Simulation summary

r2SCAN+rVV10 predicts that Pb2HgO2Br2 [C2/m] has a distance to the next valence band of 0.66 eV.
r2SCAN+rVV10 gives La2ZnSe4 [P21/m] a distance to the next valence band of 0.28 eV.
r2SCAN+rVV10 gives Na3TmBi2Se6 [C2/m, #12] a distance to the next valence band of 0.52 eV.
r²SCAN predicts that NaAlAsH [P6_3mc, #186] has a distance to the next valence band of 0.00 eV.
r²SCAN gives LiAcHf2N4 [Cmcm, #63] a distance to the next valence band of 0.02 eV.
r2SCAN+rVV10 gives NaLa2InSe4 [P2/m] a distance to the next valence band of 1.74 eV.
r2SCAN+U gives Zn2WO4 [C2/c, #15] a distance to the next valence band of 1.31 eV.
r2SCAN+rVV10 gives C22H12N2 [P2_1/c, #14] a distance to the next valence band of 0.00 eV.